I on the Te site (site 2 of 4) in HfSe2Te2Ti (P3m1) (1 in 12) was studied in HSE06+D3(BJ), where its D(E) averaged from about 0.4 eV below to about 0.4 eV above E_F equals 0.318 states/eV per atom.
B on the C site in beta-C2CdO4 (1 in 8) was studied in HSEsol, where its theoretical largest gap near E_F equals 2.307 eV, its theoretical E_gap (HOMO-LUMO) equals 2.307 eV, its total magnetic moment per cell equals 1 μB and its maximum atom-resolved spin moment equals 0.125 μB.